First-principles data

According to r2SCAN, olivine Mn<sub>2</sub>GeO<sub>4</sub> has a density of 4.84 g/cm³, an energy above competing phases of 15 meV/atom and a cohesive energy of 5.00 eV/atom. Experimentally, Mn2GeO4 (Pnma) has a density of 4.79 g/cm³ (α, olivine type, X-ray density). At the r2SCAN level, CrHf<sub>3</sub>N<sub>5</sub> (Cmc2<sub>1</sub>, orthorhombic) shows a density of 10.76 g/cm³, an energy above competing phases of 54 meV/atom and a cohesive energy of 6.76 eV/atom. According to r2SCAN, Co2RhSi (P21/m) has a density of 8.77 g/cm³, an energy above competing phases of 41 meV/atom, a cohesive energy of 5.29 eV/atom and a states at Fermi level of 0.61 per eV per atom. According to r2SCAN, MoNiIrSi<sub>2</sub> (P2<sub>1</sub>/m, monoclinic) has a density of 9.99 g/cm³, an energy above competing phases of 79 meV/atom, a cohesive energy of 5.87 eV/atom and a states at Fermi level of 0.53 per eV per atom. At the r²SCAN+rVV10 level, Sc3MgPtP5 (Cm) shows a density of 4.71 g/cm³, an energy above competing phases of 227 meV/atom, a cohesive energy of 4.95 eV/atom and a states at Fermi level of 0.04 per eV per atom. According to r²SCAN+rVV10, NaBi2SbO6 (P-1) (no spin) has a density of 7.67 g/cm³ and a cohesive energy of 4.14 eV/atom. At the r²SCAN+rVV10 level, Mn<sub>2</sub>InTiTe<sub>5</sub> (P3, trigonal) shows a density of 5.44 g/cm³, an energy above competing phases of 41 meV/atom, a cohesive energy of 3.59 eV/atom and a states at Fermi level of 0.16 per eV per atom. At the r²SCAN+U level, Ni3InIO8 (R-3m) shows a density of 4.95 g/cm³. At the r²SCAN+rVV10 level, CoCu<sub>2</sub>GeAs<sub>3</sub> (C2/m, monoclinic) shows a density of 7.29 g/cm³, an energy above competing phases of 113 meV/atom, a cohesive energy of 3.85 eV/atom and a states at Fermi level of 0.21 per eV per atom. At the r2SCAN level, Co<sub>5</sub>NiPt<sub>2</sub> (P4/mmm, tetragonal) shows a density of 12.78 g/cm³, an energy above competing phases of 35 meV/atom, a cohesive energy of 5.04 eV/atom and a states at Fermi level of 0.89 per eV per atom. At the r2SCAN level, Ir<sub>3</sub>O<sub>5</sub> (P2<sub>1</sub>/c, monoclinic) shows a density of 12.46 g/cm³, an energy above competing phases of 90 meV/atom, a cohesive energy of 5.25 eV/atom and a states at Fermi level of 0.55 per eV per atom. According to r²SCAN+rVV10, Zn<sub>2</sub>(CO<sub>3</sub>)S (P2<sub>1</sub>/c, monoclinic) has a density of 3.94 g/cm³, an energy above competing phases of 68 meV/atom and a cohesive energy of 4.61 eV/atom.